Calculated properties

DFT (PBEsol) gives Au<sub>4</sub>GaSn<sub>3</sub>Sb (gold gallium tin antimonide) [R3m, rhombohedral] (wavelength: 633, thickness: 10) a yellowness b* of 3, a chroma C* of 3, a share of sunlight that a flat surface absorbs of 21 %, a transmittance of daylight through a film 10 nm thick of 18 %, a width of the hyperbolic range of photon energy of 0.00 eV and a contrast of the reflectance between polarisations at 633 nm of 1 points.